Simulation summary

1. 1T-hafnium disulfide in No. 164, Fe_i: r²SCAN+rVV10 (remark: a lower state may be missing) number of unpaired electrons per defect of charge +3 5, number of unpaired electrons per defect of charge +2 4, number of unpaired electrons per defect of charge +1 3, number of unpaired electrons per defect of charge 0 2, μ_Fe in the PAW sphere at defect charge state q = +3 3.77 μB, μ_Fe in the PAW sphere at defect charge state q = +2 3.50 μB
2. corundum (alumina), La_Al–V_O pair, global-minimum configuration found for each charge state: DFT-HSE06 (remark: not checked against measurements) (+/0) defect level above the top of the valence band 4.69 eV, pressure coefficient of the (+1/0) charge transition level with respect to the valence band edge 2 meV/GPa, d[E_C − ε(+1/0)]/dP 49 meV/GPa